* amorphous InZnO_x (In/Zn = 2/1), O atom (bonded to 3 In and 1 Zn at 2.12 to 2.30 Å), quenched, defect-free, sample ID 6: HSE06 on r2SCAN geometries (remark: such values missed their lab check; a learned potential made the glass) C_Q (e²qQ/h) of ¹⁷O 2.13 MHz
* AlN, complex formed by a Ge atom occupying an Al lattice site and a Li atom occupying an Al lattice site (Ge_Al–Li_Al), charge +1, spin 1, about C1 symmetry, nucleus: N with 3 Al at 1.89 to 1.92 Å and 1 Li at 2.17 Å, with the most spin: DD-PBE0 on HSE06 geometries (remark: the ground state is unsure) isotropic part of the nitrogen-14 hyperfine tensor 9.53 MHz, dipolar hyperfine coupling T of ¹⁴N (A∥ = A_iso + 2T) 17.8 MHz, CQ(¹⁴N) 5.76 MHz, integrated spin magnetization in the atom's Voronoi volume 0.764 electrons
* reaction CoCp(CO)2* → Co(cyclo[CCHCHCHCH])(CO)2* + H* on Co/Si-terminated CoSi2(110): optB88-vdW//rev-vdW-DF2 (remark: the same calculation in rev-vdW-DF2 missed its lab check; it probably has a faster way to split) activation energy (Ea) relative to the adsorbed reactant state 1.05 eV, transition-state level on the energy profile, with the gas-phase reactant as zero -0.77 eV
* H-capped Si(111) (every first-layer Si bearing a single H), ordered monolayer of the alkene C8H3F5 (Si-H* + R-CH=CH2 → Si-CH2CH2R*, R = pentafluorophenyl), areal density 3.13 nm⁻², 2-molecule supercell: rev-vdW-DF2 mean number of surface anchoring bonds 1 per molecule, average C–Si bond length (molecule–surface) 1.92 Å
* GaP, Sn atom occupying a P lattice site (Sn_P), charge +1, spin 1, about C3v symmetry, nucleus: P with 4 Ga at 2.32 to 2.37 Å, 3.99 Å from the atom with the most spin, mean of 3 alike: r2SCAN on HSE06 geometries (remark: the ground state is unsure; the isotropic part lacks core polarization) isotropic ³¹P hyperfine coupling constant 7.22 MHz, axial hyperfine parameter b of phosphorus-31 (with A∥ = a + 2b) 5.17 MHz
* monoclinic ZrO2 (P2_1/c, monoclinic), complex formed by a La atom occupying a Zr lattice site and a Si atom occupying a Zr lattice site (La_Zr–Si_Zr), charge -1, atom: O with 1 Si at 1.67 Å, 1 Zr at 2.15 Å and 1 La at 2.39 Å, 1.7 Å from the defect: r²SCAN ground-state partial charge on oxygen from Bader analysis -1.49 e, shift in the QTAIM atomic charge of O from its value in the defect-free crystal -0.19 e
* α-cristobalite SiO2(101) at a coverage of 4.9 F/nm², one impact of a neutral 25 eV Ar atom, along the normal, straight-in line passing 0.67 Å from F (z = +0.9 Å) and 1.21 Å from Si (z = −0.6 Å), z from the top, slab at 0 K: r2SCAN molecular dynamics (remark: one trajectory, not a mean) largest kinetic energy acquired by a recoiling F atom of the target 4.51 eV
* a 3-atom Sn cluster on monolayer 1T-SnS2, unreacted with the surface: rev-vdW-DF2 (remark: the same calculation in r2SCAN+rVV10 missed its lab check) ΔE(upright or heaped − flat-lying) 0.98 eV
* isolated Zn adatom at the A-type step (square microfacet) of Os(0001): transition-state theory on r2SCAN+rVV10 (remark: this method missed its lab check on barriers) intralayer hop rate per path on the terrace, 25 °C 3.9e+10 s⁻¹, intralayer hop rate per path on the terrace, 100 °C 8.5e+10 s⁻¹
* SnS-structured monolayer PbGeSSe with Ge and S uppermost and Pb and Se lowermost, relaxed from a polar initial structure: PBEsol (remark: not checked against measurements) armchair lattice constant 4.424 Å, lattice parameter (zigzag) 3.987 Å, thickness from atomic positions (z_max − z_min) 2.69 Å, off-centre shift of the cations in the armchair direction 0.387 Å, in-plane electric polarisation (P_2D) 292 pC/m, ΔV (vacuum above minus vacuum below) -1.027 V
* V_Ga near the interface of Si3N4 on the polar faces of Al0.25Ga0.75N, 5.8 Å into the Al0.25Ga0.75N from interface 1, the metal face, (0001), of Al0.25Ga0.75N against Si3N4, at a site bonded to 4 N, Fermi level at the VBM of Al0.25Ga0.75N, against α-Ga: r²SCAN (remark: one site in one model; the defect moves or rebonds away from this site; not checked against measurements) E_form(q = +3) 6.08 eV, E_form(q = +2) 6.69 eV
* gas-phase e⁻ + NbF5(OC4H8) → NbF4(OC4H8) + F⁺ + 2 e⁻, thf: tetrahydrofuran: r2SCAN-D4//ωB97X-D3(BJ) (remark: not checked against measurements) minimum energy thermochemically required for the reaction at 0 K 23.21 eV
* MoO2I2 + SiCl4 → MoO2ClI + SiCl3I (gas-phase ligand exchange): r2SCAN-D4//ωB97X-D3(BJ) (remark: not checked against measurements) activation enthalpy ΔH‡ at 298 K for the singlet pathway from isolated reactants 132.7 kJ/mol
* Ru(0001) with one hcp-bound O atom per four top-layer Ru atoms (2×2 periodicity), Mo atom (bonded to 4 N, and to O and Ru of the surface) of intact adsorbed Mo(NtBu)2(NMe2)2, θ = 0.57 nm⁻²: RPBE ΔSCF on r2SCAN+rVV10 geometries (remark: its lab check passed, but had no case like this; its calibration, in a metal, may not carry over; less sure for a transition metal in a compound) BE(Mo 3d5/2) relative to the Fermi edge with single-line experimental calibration 229.23 eV
* amorphous In-Ga-Zn oxide (In:Ga:Zn = 3:2:1), O atom (neighbours Ga at 1.83 Å (which has 4 O), In at 2.10 Å (6 O), In at 2.13 Å (6 O); 2.52 Å from the defect) at interstitial H (charge -1; as H on metal; nearest metals Ga at 1.7 Å, Zn at 1.7 Å, Ga at 2.4 Å, In at 2.9 Å and In at 2.9 Å): r2SCAN ΔSCF (remark: not checked against measurements; a learned potential made the glass; usually not the lowest form at this charge; without the cell's charged background, about 0.2 eV higher per unit of positive charge) core-electron binding energy shift ΔCEBE of O 1s from the O mean in the defect-free film -0.14 eV
* hydroxylated monoclinic HfO2(-111), with 2.3 terminal OH and 2.3 bridging OH per nm², band of the Hf-O stretch of OH bonded to two Hf (mixed with the bend of OH bonded to two Hf; 2 modes per cell) at the reacting site after the step O-H* + TaCl5 → O-TaCl4* + HCl, 1.3 nm² cell: PBEsol (remark: the product may have lower forms) average interatomic distance in the bonds that stretch 2.092 Å
* TaSi2 (P6_222, hexagonal), vacancy-mediated migration of Y, on the Ta sublattice, in a pair with one Ta vacancy: PBEsol on r2SCAN geometries (remark: not checked against measurements; an upper bound; activation energies built on it missed their lab check) migration energy along [001] 5.78 eV, upper bound on the 3D migration barrier 5.78 eV, E_saddle,max (solute hops) − E_min (solute–vacancy pair) 5.12 eV
* Mn/1H-MoSe2 free-standing monolayer with a four-Se vacancy cluster made of two adjacent empty columns (one Mn atom): HSE06+rVV10 on r2SCAN+rVV10 geometries (remark: not checked against measurements; the path didn't fully converge; assumes that the spin changes freely; leaving the opening costs more) permeation barrier across the sheet, referenced to the lowest-energy site 0.73 eV
* Al7BN8 (Cm, monoclinic), W interstitial (W_i), chemically ordered alloy: r²SCAN (remark: the spin is unsure; a lower state may be missing) number of unpaired spins in charge state +6 0.0, number of unpaired spins in charge state +5 1, number of unpaired spins in charge state +4 0.0, number of unpaired spins in charge state +2 2, number of unpaired spins in charge state +1 1, number of unpaired spins in charge state 0 0.0
* wurtzite CdS, I atom occupying a S lattice site (I_S): DD-RSH-CAM (remark: this method missed its lab check) maximum stable charge state 1 e, q_min (lowest stable charge state) 0.00 e
* the reaction TaH(NH2)Cp2* → TaHCp2(NH)* + H* on N-terminated ε-TaN(10-11): optB88-vdW//rev-vdW-DF2 (remark: this method puts whole depositions too far uphill; an adsorbate's ring lies on the surface, and has nearly left its metal) ΔrE for separately adsorbed species -1.49 eV
* InAlP2 (P-4m2), Si on In's site: r²SCAN Bader charge on Si for defect charge state q = +1 1.96 e
* pristine Rh(111), C atom (bonded to H, C and Co, and to 2 Rh of the surface) of intact adsorbed dicobalt hexacarbonyl tert-butylacetylene, θ = 1.01 nm⁻²: PBEsol ΔSCF on r2SCAN+rVV10 geometries (remark: its lab check passed, but had no case like this; partly dissociated, with a bond stretched by over 18%; at best metastable, as a reacted form is lower) BE(C 1s) relative to the Fermi edge with single-line experimental calibration 284.21 eV
* 10-cation-layer free-standing (11-20) slab of hexagonal wurtzite ZnO (P63mc), each face losing 1 O per 29 Å² and gaining 2 Cl for every O lost: one-shot HSE06 on r2SCAN+rVV10 orbitals and geometries (remark: this method missed its lab check; the k-mesh can miss a band edge) ionization energy from the bulk VBM averaged over both surfaces 7.59 eV
* solid Os(C10H14)(acac)2 (C10H14 has SMILES CC1=CCC2C=CCC1C2), molecular solid, P21/c, 4 f.u. per primitive cell, assumed isostructural with the ruthenium analogue: rev-vdW-DF2 density 1.878 g/cc, lattice parameter along the unique axis 14.889 Å
* the reaction ZnF* → Zn* + F* on Pt(111): optB88-vdW//rev-vdW-DF2 (remark: this method puts whole depositions too far uphill) ΔrE for separately adsorbed species 1.18 eV
* amorphous multicomponent oxide with In, Ga and Zn cations in a mole ratio of 1:4:1, O atom (neighbours Ga at 1.92 Å (which has 4 O), Zn at 1.95 Å (4 O), Ga at 2.00 Å (5 O), Ga at 2.01 Å (4 O); 2.87 Å from the defect) at an O vacancy (charge 0; the missing O was bonded to 2 Ga; nearest metals Ga at 1.7 Å, Ga at 1.7 Å, Zn at 2.7 Å, Ga at 2.9 Å and Zn at 3.1 Å): r2SCAN with half a core hole (remark: such values missed their lab check; a learned potential made the glass) O K-edge onset energy relative to that of the same atom in the defect-free cell -0.34 eV, O K-edge XAS centroid shift vs. the same atom in the defect-free structure 0.03 eV
* B-Nb2O5, Ni interstitial (Ni_i), under the most favourable growth conditions for the dopant, Δμ_Ni = 0 eV relative to the elemental phase: r2SCAN with HSE06 band edges (remark: a lower state may be missing; not checked against measurements) charge-state +4 formation energy (EF at the VB maximum) -8.72 eV, charge-state +3 formation energy (EF at the VB maximum) -7.35 eV, charge-state +2 formation energy (EF at the VB maximum) -5.83 eV, charge-state +1 formation energy (EF at the VB maximum) -2.25 eV, charge-state 0 formation energy (EF at the VB maximum) 1.53 eV, formation energy ΔEf with the Fermi level at the center of the bandgap -1.77 eV
* the gas-phase ion-pair formation e⁻ + Ti(GeH3)(NMe2)3 → Ti(GeH3)(NMe2)2⁻ + NMe2⁺ (rearranged) + e⁻: r2SCAN-D4//ωB97X-D3(BJ) (remark: not checked against measurements) minimum energy thermochemically required for the reaction at 0 K 8.71 eV
* NH2/NH-terminated β-Si3N4(0001) (6.0 and 6.0 nm⁻², respectively), reaction N-H* + Si(OMe)4 → N-Si(OMe)3* + MeOH (first ligand exchange), 1.50 nm² supercell: r2SCAN+rVV10 zero-point energy correction to the activation barrier from the adsorbed state -0.12 eV, ZPE correction to the TS energy (relative to separated reactants) -0.11 eV, zero-point correction to the adsorption energy of the unreacted molecule 0.01 eV, zero-point energy correction to the reaction energy (separated reactants to separated products) -0.05 eV
* amorphous InGaO_x (In/Ga = 2/1), O atom (bonded to 2 In and 2 Ga; 2.89 Å from the defect) at an O vacancy holding two H (charge +2; as one H on metal and a hydroxyl; the missing O was bonded to 1 In and 2 Ga; nearest metals Ga at 1.8 Å, Ga at 2.0 Å, In at 2.6 Å, In at 3.3 Å and In at 3.3 Å): r²SCAN (remark: such values missed their lab check; a learned potential made the glass; includes a lasting rearrangement of the glass) C_Q (e²qQ/h) of ¹⁷O -2.74 MHz, quadrupole asymmetry parameter η 0.86
* the aqueous cleavage of the Si-Ge bond of SiH3-GeH3 (a cluster model of SiGe) by water (helped by H3PO4), 3 further explicit waters, etchant at 1 mol/L, direct path with no adduct: ωB97M-V/SMD//B3LYP-D4 (remark: this method missed its lab check) electronic complexation energy (reactant complex minus separated reactants) -20.4 kJ/mol, electronic energy of the first transition state relative to the separated reactants (Si-O forms, Si-Ge breaks and H transfer) 68.1 kJ/mol, intermediate's electronic energy (after bond scission and attachment of a new group to the center) referenced to the reactants at infinite separation 61.5 kJ/mol, ΔE(TS2, 2 H transfers) relative to separated reactants 69.6 kJ/mol, Eel(product complex) − Eel(separated reactants) -73.1 kJ/mol